compound; system; theory; remark; adsorption energy E_ads (negative = exothermic) [eV]
GaMe3 adsorbed on Si(111), with one Cl on each top Si atom; molecular adsorption, coverage 0.87 nm⁻²; RPBE-D3//r²SCAN+rVV10; not checked against measurements; -0.37
SiMe4 adsorbed on fluorinated α-Al2O3(0001), with 15.3 bridging F per nm²; molecular adsorption, coverage 0.73 nm⁻²; HSE06-D3//r²SCAN+rVV10; not checked against measurements; -0.39
AlMe2Cl adsorbed on bare monoclinic HfO2(-111); molecular adsorption, coverage 0.76 nm⁻²; rev-vdW-DF2//r²SCAN+rVV10; "not checked against measurements; counts from the monomer, though the vapour can be largely dimers"; -2.51
SiHCl3 adsorbed on bare NiAl(110); coverage 1.08 per nm², intact; vdW-DF2; "the same calculation in r2SCAN+rVV10 missed its lab check; at best metastable, as a reacted form is lower in r2SCAN+rVV10"; -0.33